DFT results

According to r2SCAN molecular dynamics, the Ge knock-on in germanium (Ge) [Fd-3m, #227] (primary knock-on atom with 4 bonds to germanium, 0 K simulation cell of 144 atoms, launched roughly 3° off [100] and 52° from head-on toward a bonded neighbor, launch line passing 1.9 Å from the germanium atom 1.5 Å ahead) (remark: not checked against measurements; from the kinematics of one head-on collision with a free atom) has a minimum H ion energy to give the threshold recoil (for any lasting damage) of 304 eV, a minimum He ion energy to give the threshold recoil (for any lasting damage) of 82.8 eV, a minimum B ion energy to give the threshold recoil (for any lasting damage) of 36.4 eV, a minimum F ion energy to give the threshold recoil (for any lasting damage) of 24.9 eV, a minimum Ar ion energy to give the threshold recoil (for any lasting damage) of 17.9 eV and a minimum As ion energy to give the threshold recoil (for any lasting damage) of 16.4 eV.
According to a collision-limit estimate on PBE0-D3(BJ), the gas-phase reaction In(OMe)3 → In(OMe)2 + OMe (remark: not checked against measurements) has a log10 of an upper bound on the high-pressure rate constant in s⁻¹ (200 °C) of -9.0, a log10 of an upper bound on the high-pressure rate constant in s⁻¹ (300 °C) of -4.1 and a log10 of an upper bound on the high-pressure rate constant in s⁻¹ (400 °C) of -0.7.
According to r2SCAN+rVV10//rev-vdW-DF2, decomposition of adsorbed SiH$_{2}$OH to adsorbed SiH$_{2}$ and adsorbed OH on the Mo(111) surface (remark: the same calculation in rev-vdW-DF2 missed its lab check) has an activation barrier from the adsorbed reactant of 0.69 eV.
At the ωB97M-V//r2SCAN+rVV10 level, the etch step (*O)SiF3 + HF(g) → *OH + SiF4(g) (HF breaking the last Si-O back bond; once the site has reacted with 2 HF) on amorphous SiO2 with 4.1 OH per nm² (at a site where one Si atom starts bonded to F at 1.56, F at 1.57, F at 1.57, O at 1.60 Å, 1.45 nm² cell) (remark: not checked against measurements; one patch of a glass that a learned potential made; one site of one small amorphous model; the surface is metastable, as it has a lower form) shows an adsorption energy before reaction (negative if bound) of -0.45 eV, a reaction energy (from the separated reactants to the separated products) of 0.04 eV, a reaction energy (from the separated reactants to the separated products, at the best site found) of -0.16 eV and a reaction energy (from the separated reactants to the adsorbed products, before desorption) of -0.34 eV.